First-principles data

When a tin-for-indium substitution (Sn_In) in triclinic InZn₂AgSe₄ [P1, no. 1] (1 of 4 replaced) is calculated with LDA (remark: doubtful), the net spin magnetisation per cell is 0.450 μ_B and the largest atomic spin magnetic moment is 0.096 μ_B.
We ran GGA-PBE on a germanium-for-nitrogen substitution (Ge_N) in tetragonal ScN (scandium(III) nitride) [I4/mmm, no. 139] (doped with 6.25% germanium and biaxially strained by -3% in the (001) plane) (remark: doubtful) and found that its net spin magnetisation per cell is 0.406 μ_B and its largest atomic spin magnetic moment is 0.106 μ_B.
When a neutral Cr vacancy in MgCr2O4 [I41/amd] (28-atom cell) is calculated with GGA-PBE, the net spin magnetisation per cell is 1.999 μ_B and the largest atomic spin magnetic moment is 2.714 μ_B.
When Bi substituting for Ge in half-Heusler TiPtGe [F-43m] (1 in 8) is calculated with r²SCAN (remark: doubtful), the net spin magnetisation per cell is 0.478 μ_B and the largest atomic spin magnetic moment is 0.068 μ_B.
When a neutral silicon-site vacancy (V_Si) in monoclinic ordered Ge₀.₅Si₀.₅O₂ [P2₁, no. 4] (supercell of 24 atoms) is calculated with GGA-PBEsol, the net spin magnetisation per cell is 4 μ_B and the largest atomic spin magnetic moment is 0.595 μ_B.
We ran PBE+D4 on a neutral calcium-site vacancy (V_Ca) (6-fold site) in tetragonal Ca₃BN₃ [P4/mmm, no. 123] (supercell of 28 atoms) (remark: doubtful) and found that its net spin magnetisation per cell is 2 μ_B.
When a neutral bismuth-site vacancy (V_Bi) in trigonal Bi₂Mg₂Ca [P3̄m1, no. 164] (supercell of 30 atoms) is calculated with PBE+D3(BJ) (remark: doubtful), the net spin magnetisation per cell is 0.000 μ_B and the largest atomic spin magnetic moment is 0.000 μ_B.
When a selenium-for-chlorine substitution (Se_Cl) in orthorhombic CrSr₂O₄Cl [Pbcm, no. 57] (1 of 4 replaced) is calculated with GGA-PBEsol, the net spin magnetisation per cell is 3 μ_B and the largest atomic spin magnetic moment is 0.574 μ_B.
When a fluorine-for-oxygen substitution (F_O) in CaC2-type barium dioxide (with 25% fluorine) is calculated with GGA-PBE, the net spin magnetisation per cell is 0.998 μ_B and the largest atomic spin magnetic moment is 0.652 μ_B.
When a neutral potassium-site vacancy (V_K) in rhombohedral Be₂KBO₃F₂ [R32, no. 155] (supercell of 36 atoms) is calculated with LDA, the net spin magnetisation per cell is 0.999 μ_B and the largest atomic spin magnetic moment is 0.079 μ_B.
We ran GGA-PBE on a cobalt-for-silver substitution (Co_Ag) (next to 3 F and 2 N) in monoclinic Nb₂Ag₂N₃F₃ [C2, no. 5] (with 25% cobalt) and found that its net spin magnetisation per cell is 2 μ_B and its largest atomic spin magnetic moment is 1.984 μ_B.
We ran LAK on a neutral aluminum-site vacancy (V_Al) (site 2 of 3) in rhombohedral Al₃ScO₆ [R3, no. 146] (supercell of 40 atoms) and found that its net spin magnetisation per cell is 3 μ_B and its largest atomic spin magnetic moment is 0.401 μ_B.
We ran GGA-PBE on neutral fluorine in an interstitial position (Fᵢ) in rhombohedral Al₂InScO₆ [R3, no. 146] (supercell of 40 atoms) and found that its net spin magnetisation per cell is 1 μ_B and its largest atomic spin magnetic moment is 0.150 μ_B.
We ran PBE+D3(BJ) on a phosphorus-for-sulfur substitution (P_S) (site 1 of 3) in trigonal ordered HfS₁.₅Se₀.₅ [P3m1, no. 156] (1 of 12 replaced) (remark: doubtful) and found that its net spin magnetisation per cell is 0.212 μ_B and its largest atomic spin magnetic moment is 0.025 μ_B.
We ran WC on a nitrogen-for-oxygen substitution (N_O) (site 1 of 3) in orthorhombic Ta₂O₅ (ditantalum pentoxide) [Cmmm, no. 65] (with 10% nitrogen) and found that its net spin magnetisation per cell is 1 μ_B and its largest atomic spin magnetic moment is 0.578 μ_B.
We ran r²SCAN on a neutral nitrogen-site vacancy (V_N) (site 4 of 8) in monoclinic ordered Sn₀.₅Si₂.₅N₄ [Pm, no. 6] (supercell of 28 atoms) (remark: doubtful) and found that its net spin magnetisation per cell is 0.499 μ_B and its largest atomic spin magnetic moment is 0.067 μ_B.
We ran GGA-PBE on neutral antisite lithium on the carbon sublattice (Li_C) in orthorhombic LiC [Immm, no. 71] (supercell of 32 atoms) and found that its net spin magnetisation per cell is 1 μ_B and its largest atomic spin magnetic moment is 0.382 μ_B.
When F substituting for O (next to 1 Hf) in Pb2HfTiO6 [Pmm2] (8.33% F) is calculated with GGA-PBE (remark: doubtful), the net spin magnetisation per cell is 0.001 μ_B and the largest atomic spin magnetic moment is 0.001 μ_B.
When N substituting for O (site 3 of 3) in HfSn3O8 [C222] (12.5% N) is calculated with LDA, the net spin magnetisation per cell is 1 μ_B and the largest atomic spin magnetic moment is 0.573 μ_B.
When a neutral P vacancy (next to 2 B) in Al5B2P7 [Cm] (28-atom cell) is calculated with r²SCAN, the net spin magnetisation per cell is 1.002 μ_B and the largest atomic spin magnetic moment is 0.161 μ_B.
When a gallium-for-silicon substitution (Ga_Si) in monoclinic GeSiN₂O [Cm, no. 8] (with 16.7% gallium) is calculated with GGA-PBE (remark: doubtful), the net spin magnetisation per cell is 0.999 μ_B and the largest atomic spin magnetic moment is 0.161 μ_B.
We ran revPBE on a nitrogen-for-oxygen substitution (N_O) in rutile (titanium(IV) oxide) (doped at 1 in 16, biaxially strained by -1.2% in the (001) plane) and found that its net spin magnetisation per cell is 1 μ_B and its largest atomic spin magnetic moment is 0.705 μ_B.
We ran PBEsol+D3 on a nitrogen-for-oxygen substitution (N_O) (4-fold site) in tetragonal ordered Sn₀.₅Si₀.₅O₂ [P4̄2₁m, no. 113] (with 12.5% nitrogen) and found that its net spin magnetisation per cell is 1 μ_B and its largest atomic spin magnetic moment is 0.803 μ_B.
When a silver-for-silicon substitution (Ag_Si) (6-fold site) in orthorhombic ordered Sn₀.₂₅Si₀.₇₅O₂ [Immm, no. 71] (1 of 12 replaced) is calculated with GGA-PBE, the net spin magnetisation per cell is 1 μ_B and the largest atomic spin magnetic moment is 0.381 μ_B.
We ran GGA-PBE on a neutral Sc vacancy (site 1 of 3) in Sc3Ga2AlN6 [Cm] (36-atom cell) and found that its net spin magnetisation per cell is 3 μ_B and its largest atomic spin magnetic moment is 0.579 μ_B.
We ran GGA-PBE on a neutral F interstitial in LuScSi2O7 [C2] (33-atom cell) and found that its net spin magnetisation per cell is 1 μ_B and its largest atomic spin magnetic moment is 0.108 μ_B.
We ran GGA-PBEsol on Ni substituting for Fe in MnFe2Al [Immm] (under +0.75% of biaxial strain in the (100) plane ({110} on the underlying cubic axes), 1 in 16) (remark: doubtful: the moment doesn't fit the electron count, so bands are partly filled on this k-mesh) and found that its net spin magnetisation per cell is 1.041 μ_B and its largest atomic spin magnetic moment is 2.266 μ_B.
We ran SCAN on a neutral gallium-site vacancy (V_Ga) in spinel zinc gallium oxide (supercell of 28 atoms) and found that its net spin magnetisation per cell is 3 μ_B and its largest atomic spin magnetic moment is 0.407 μ_B.
When As substituting for S (3-fold site) in PbZnS2 [R3m] (1 in 14) is calculated with PBE0, the net spin magnetisation per cell is 1 μ_B and the largest atomic spin magnetic moment is 0.307 μ_B.
When a bismuth-for-tellurium substitution (Bi_Te) (site 3 of 4) in trigonal Mo₄SSe₃Te₄ [P3m1, no. 156] (1 of 12 replaced) is calculated with LDA (remark: doubtful), the net spin magnetisation per cell is 0.000 μ_B and the largest atomic spin magnetic moment is 0.000 μ_B.
We ran RPBE on Cd substituting for In (6-fold site) in InGaS3 [Cm] (25% Cd) and found that its net spin magnetisation per cell is 1 μ_B and its largest atomic spin magnetic moment is 0.307 μ_B.
When a neutral phosphorus-site vacancy (V_P) (next to 3 Ga and 1 P) in rhombohedral ordered Ga₀.₅Al₀.₅P [R3m, no. 160] (supercell of 28 atoms) is calculated with GGA-PBE (remark: doubtful), the net spin magnetisation per cell is 0.479 μ_B and the largest atomic spin magnetic moment is 0.022 μ_B.